{"compound": "pair of neutral Be and Tl atoms in vacuum", "system": "lowest electronic state found, relative to the separated-atom limit", "method": "scalar-relativistic CCSD(T)", "remark": "not checked against measurements; lacks spin-orbit coupling, which matters here", "pair interaction energy at an interatomic distance of 1.3 Å [eV]": 15.48, "pair interaction energy at an interatomic distance of 1.4 Å [eV]": 10.63, "pair interaction energy at an interatomic distance of 1.5 Å [eV]": 7.325, "pair interaction energy at an interatomic distance of 1.6 Å [eV]": 5.068, "pair interaction energy at an interatomic distance of 1.8 Å [eV]": 2.218, "pair interaction energy at an interatomic distance of 2 Å [eV]": 0.647}
{"compound": "an isolated pair of neutral Cr and Zr atoms", "system": "lowest electronic state found, relative to the separate atoms", "method": "scalar-relativistic Hartree-Fock", "remark": "not checked against measurements", "pair interaction energy at an interatomic distance of 2 Å [eV]": 2.711}
{"compound": "an isolated pair of neutral Cs and W atoms", "system": "lowest electronic state found, relative to the separate atoms", "method": "scalar-relativistic MP2", "remark": "not checked against measurements; lacks spin-orbit coupling, which matters here", "pair interaction energy at an interatomic distance of 1.2 Å [eV]": 140.2, "pair interaction energy at an interatomic distance of 1.3 Å [eV]": 94.09, "pair interaction energy at an interatomic distance of 1.4 Å [eV]": 62.86, "pair interaction energy at an interatomic distance of 1.5 Å [eV]": 41.95, "pair interaction energy at an interatomic distance of 1.6 Å [eV]": 28.01, "pair interaction energy at an interatomic distance of 1.8 Å [eV]": 12.06}
{"compound": "pair of neutral Tc and Pt atoms in vacuum", "system": "lowest electronic state found, relative to the separated-atom limit", "method": "scalar-relativistic ωB97M-V", "remark": "not checked against measurements; lacks spin-orbit coupling, which matters here", "pair interaction energy at an interatomic distance of 1.1 Å [eV]": 150.3, "pair interaction energy at an interatomic distance of 1.2 Å [eV]": 91.41, "pair interaction energy at an interatomic distance of 1.3 Å [eV]": 55.09, "pair interaction energy at an interatomic distance of 1.4 Å [eV]": 32.73, "pair interaction energy at an interatomic distance of 1.5 Å [eV]": 19.02, "pair interaction energy at an interatomic distance of 1.6 Å [eV]": 10.70}
{"compound": "pair of neutral He and N atoms in vacuum", "system": "lowest electronic state found, relative to the separated-atom limit", "method": "scalar-relativistic ωB97M-V", "remark": "not checked against measurements", "pair interaction energy at an interatomic distance of 0.05 Å [eV]": 3041.1, "pair interaction energy at an interatomic distance of 0.07 Å [eV]": 1969.3, "pair interaction energy at an interatomic distance of 0.1 Å [eV]": 1208.5, "pair interaction energy at an interatomic distance of 0.125 Å [eV]": 874.3, "pair interaction energy at an interatomic distance of 0.15 Å [eV]": 661.0, "pair interaction energy at an interatomic distance of 0.2 Å [eV]": 406.9}
{"compound": "pair of neutral Se and Y atoms in vacuum", "system": "lowest electronic state found, relative to the separated-atom limit", "method": "scalar-relativistic ωB97M-V", "remark": "not checked against measurements", "pair interaction energy at an interatomic distance of 0.7 Å [eV]": 647.2, "pair interaction energy at an interatomic distance of 0.8 Å [eV]": 397.6, "pair interaction energy at an interatomic distance of 0.9 Å [eV]": 256.9, "pair interaction energy at an interatomic distance of 1 Å [eV]": 170.2, "pair interaction energy at an interatomic distance of 1.1 Å [eV]": 113.3, "pair interaction energy at an interatomic distance of 1.2 Å [eV]": 75.59}
{"compound": "an isolated pair of neutral Cr and As atoms", "system": "lowest electronic state found, relative to the separate atoms", "method": "scalar-relativistic Hartree-Fock", "remark": "not checked against measurements", "pair interaction energy at an interatomic distance of 0.25 Å [eV]": 8435.7, "pair interaction energy at an interatomic distance of 0.3 Å [eV]": 5491.8, "pair interaction energy at an interatomic distance of 0.35 Å [eV]": 3790.1, "pair interaction energy at an interatomic distance of 0.4 Å [eV]": 2614.1, "pair interaction energy at an interatomic distance of 0.45 Å [eV]": 1810.5, "pair interaction energy at an interatomic distance of 0.5 Å [eV]": 1290.8}
{"compound": "pair of neutral Cs and Pt atoms in vacuum", "system": "lowest electronic state found, relative to the separated-atom limit", "method": "scalar-relativistic ωB97M-V", "remark": "not checked against measurements; lacks spin-orbit coupling, which matters here", "pair interaction energy at an interatomic distance of 2 Å [eV]": 0.658, "pair interaction energy at an interatomic distance of 2.2 Å [eV]": -1.519, "pair interaction energy at an interatomic distance of 2.4 Å [eV]": -2.188}